DFT results

DFT (r2SCAN) predicts that an O atom (bonded to 2 In, 1 Ga and 1 Zn; to 1 In, 1 Ga and 1 Zn without the defect; 3.67 Å from the defect) at an O vacancy holding one H (charge -1; as H on metal; the missing O was bonded to 1 In and 3 Zn; nearest metals In at 1.6 Å, In at 1.8 Å, Zn at 2.0 Å, Zn at 3.6 Å and In at 3.9 Å) in non-crystalline InGaZnO₄ formed by cooling at 270 kelvin per picosecond (remark: not checked against measurements; a learned potential made the glass; metals trap two of the electrons, and in HSE06 such forms are almost never as stable as charge +1; includes a lasting rearrangement of the glass; without the cell's charged background, about 0.2 eV higher per unit of positive charge; with the core hole its sign may differ) has an initial-state O 1s core-level binding energy shift relative to the O average in the defect-free film of 0.55 eV and a defect-induced initial-state shift in the O 1s binding energy of the same atom of 0.52 eV.